| Crystal | Space group | Functional | Result |
|---|---|---|---|
| Ni2IrS4 | Imma | r²SCAN | nearest neighbours (Ni–S) 2.19 Å; nearest neighbours (Ir–S) 2.35 Å |
| C8H7CoN3OS2 | P-1 | r2SCAN+rVV10 | nearest neighbours (C–H) 1.08 Å; nearest neighbours (C–N) 1.17 Å; nearest neighbours (O–N) 1.34 Å; nearest neighbours (C–C) 1.38 Å; nearest neighbours (C–S) 1.63 Å; nearest neighbours (Co–N) 1.99 Å |
| Cs2Pd4U6S17 | P4/mnc | r²SCAN | nearest neighbours (Pd–S) 2.35 Å; nearest neighbours (U–S) 2.69 Å; nearest neighbours (Cs–S) 3.41 Å |
| Zr3Rh4Ge4 | Immm | r²SCAN | nearest neighbours (Rh–Ge) 2.43 Å; nearest neighbours (Zr–Ge) 2.88 Å |
| MgAu8Sn2 | Immm | r²SCAN | nearest neighbours (Au–Au) 2.84 Å; nearest neighbours (Mg–Au) 2.86 Å; nearest neighbours (Au–Sn) 2.88 Å |
| CaAu6Ga3 | P1 | r²SCAN | nearest neighbours (Au–Ga) 2.48 Å; nearest neighbours (Ca–Au) 3.07 Å |
| Ti4SiB | P4/mcc | r²SCAN | nearest neighbours (B–B) 2.41 Å; nearest neighbours (Si–Si) 2.41 Å; nearest neighbours (Ti–B) 2.42 Å |
| HfZrFe10 | Pmmm | r²SCAN | nearest neighbours (Fe–Fe) 2.43 Å; nearest neighbours (Hf–Fe) 2.82 Å; nearest neighbours (Zr–Fe) 2.83 Å |
| KLi3GeO4 | P-1 | r²SCAN | nearest neighbours (Ge–O) 1.76 Å; nearest neighbours (Li–O) 1.90 Å; nearest neighbours (K–O) 2.69 Å |
| Co4Ni8Rh | C2/m | r²SCAN | nearest neighbours (Co–Co) 2.44 Å; nearest neighbours (Co–Ni) 2.44 Å; nearest neighbours (Ni–Ni) 2.46 Å; nearest neighbours (Ni–Rh) 2.50 Å |
| AgMnSeF2 | P4/mmm | r²SCAN | nearest neighbours (Mn–F) 1.94 Å; nearest neighbours (Ag–Se) 2.74 Å; nearest neighbours (Mn–Se) 2.74 Å |
| Cu2MgV2O8 | C2/m | r²SCAN | nearest neighbours (V–O) 1.66 Å; nearest neighbours (Cu–O) 1.95 Å; nearest neighbours (Mg–O) 2.07 Å |
| LaMg10Pd2 | Fmmm | r²SCAN | nearest neighbours (Mg–Pd) 2.77 Å; nearest neighbours (Mg–Mg) 2.84 Å; nearest neighbours (La–Mg) 3.43 Å |
| Li2CrHf2S6 | C2/m | r²SCAN | nearest neighbours (Cr–S) 2.45 Å; nearest neighbours (Hf–S) 2.52 Å; nearest neighbours (Li–S) 2.62 Å |
| NH4AgMoSe4 | P1 | r2SCAN+rVV10 | nearest neighbours (N–H) 1.02 Å; nearest neighbours (Mo–Se) 2.33 Å; nearest neighbours (Ag–Se) 2.60 Å |
| W2IrPt | Pmm2 | r²SCAN | nearest neighbours (W–Ir) 2.74 Å; nearest neighbours (W–Pt) 2.74 Å |
| Hf3Ti2Pt3 | P63/mcm | r²SCAN | nearest neighbours (Ti–Ti) 2.56 Å; nearest neighbours (Ti–Pt) 2.77 Å; nearest neighbours (Hf–Pt) 2.81 Å |
| Sn3GeS4 | Pm | r2SCAN+rVV10 | nearest neighbours (Ge–S) 2.42 Å; nearest neighbours (Sn–S) 2.61 Å |
| YbGa2Se4 | Cccm | r2SCAN+rVV10 | nearest neighbours (Ga–Se) 2.40 Å; nearest neighbours (Yb–Se) 3.08 Å |
| MnPd2Au3 | Fddd | r²SCAN | nearest neighbours (Pd–Au) 2.82 Å; nearest neighbours (Au–Au) 2.83 Å; nearest neighbours (Mn–Au) 2.83 Å |
| PtAg3 | P4/mmm | r²SCAN | nearest neighbours (Ag–Ag) 2.84 Å; nearest neighbours (Pt–Pt) 2.84 Å |
| Ca2Ni4InSn3 | P-4m2 | r²SCAN | nearest neighbours (Ni–Sn) 2.49 Å; nearest neighbours (Ni–In) 2.58 Å; nearest neighbours (Ca–Ni) 3.28 Å |
| Sr3IrGa | Pmmn | r²SCAN | nearest neighbours (Ir–Ga) 2.42 Å; nearest neighbours (Sr–Ir) 3.13 Å |
| Pd2ZrAl | P4/mmm | r²SCAN | nearest neighbours (Pd–Al) 2.61 Å; nearest neighbours (Pd–Zr) 2.96 Å |
| Y7MnBr12 | R-3 | r2SCAN+rVV10 | nearest neighbours (Y–Mn) 2.64 Å; nearest neighbours (Y–Br) 2.81 Å |
| UV3O10 | P-1 | r2SCAN+U | nearest neighbours (V–O) 1.63 Å; nearest neighbours (U–O) 1.77 Å |
| C7H7N5O3 | P-1 | r2SCAN+rVV10 | nearest neighbours (H–O) 0.98 Å; nearest neighbours (H–N) 1.03 Å; nearest neighbours (C–H) 1.08 Å; nearest neighbours (C–O) 1.23 Å; nearest neighbours (C–N) 1.31 Å |
| C2H14F4O5SZr | P-1 | r2SCAN+rVV10 | nearest neighbours (H–O) 0.97 Å; nearest neighbours (H–C) 1.09 Å; nearest neighbours (O–S) 1.55 Å; nearest neighbours (H–F) 1.60 Å; nearest neighbours (Zr–F) 2.00 Å |
| orthorhombic DyNiO3 | - | r2SCAN+U | nearest neighbours (Ni–O) 1.93 Å; nearest neighbours (Dy–O) 2.24 Å |
| Sc5Cu4Ga | P4/mmm | r²SCAN | nearest neighbours (Sc–Cu) 2.79 Å; nearest neighbours (Sc–Ga) 2.89 Å |
| LiNiAcF6 | P312 | r2SCAN+U | nearest neighbours (Ni–F) 2.00 Å; nearest neighbours (Li–F) 2.02 Å; nearest neighbours (Ac–F) 2.44 Å |
| Mn3Co | I4/mmm | r²SCAN | nearest neighbours (Mn–Mn) 2.53 Å; nearest neighbours (Mn–Co) 2.56 Å |